At the TASK level, rhombohedral CaTiH$_6$ [R-3m, #166] shows a hole mass (harmonic mean over directions) of 0.279 m_e. At the DFT (r2SCAN) level, rhombohedral sulfur (+1.5% (0001) biaxial strain) shows a hole mass (harmonic mean over directions) of 2.852 m_e.